Simulation summary

compound  symmetry  system  functional  remark  result
nickel dibromide  -  S dopant on a Br site in a sheet, 1 in every 24 substituted  DFT (PBEsol)  doubtful  calculated widest DOS gap near the Fermi level EF 0.302 eV
Re2TaTi  Fm-3m, #225  (110) facet, 4.5 Å thick  DFT-LDA  doubtful: it includes the strain energy of another functional's geometry  E_surf 3.25 J m-2